Calculated properties

Q: What does GGA-PBEsol give for Ga$_2$AlAs$_3$ (space group I$\bar{4}$m2, tetragonal) (-1.2% (001) biaxial strain)?
A: The calculated energy gap is 0.9 eV.

Task: estimate the PBEsol+DMFT result for MnCr$_2$GeS$_6$ (space group R3, rhombohedral) (R3 site ordering, fraction of unlike pairs = 75%).
Answer: calculated energy gap 0.0 eV

Task: estimate the HISS result for Cd$_4$SeSPo$_2$ (space group Ama2, orthorhombic).
Answer: calculated energy gap 0.8 eV

Task: estimate the HSE result for BiO$_2$ (space group P4$_2$/mnm, tetragonal) (starting space group Imma).
Answer: calculated energy gap 0.0 eV
Experimentally, BiO2 (monoclinic, C2/c) has an optical gap of 2.0 eV (powder, UV-Vis diffuse reflectance).